r2SCAN meta-GGA run on ThNBr in P4/nmm, -1% biaxial strain in the (001) plane finished: strain energy E_s = 1.932 meV atom⁻¹, average in-plane stress (tensile positive) = -1.410 GPa
rSCAN run on atokite (Pd3Sn), +1% (110) biaxial strain finished: strain energy E_s = 2.563 meV atom⁻¹, average in-plane stress (tensile positive) = 2.515 GPa
PET-OMat-S (machine-learned potential) run on Ti6Nb3NiPd2 in Cmmm, +3.38% shear strain between [100] and [001] finished: strain energy E_s = 3.189 meV atom⁻¹, tangential stress = 1.834 GPa
r2SCAN meta-GGA run on KHI2 in No. 140, -1.5% (001) biaxial strain finished: strain energy E_s = 1.553 meV atom⁻¹, average in-plane stress (tensile positive) = -0.486 GPa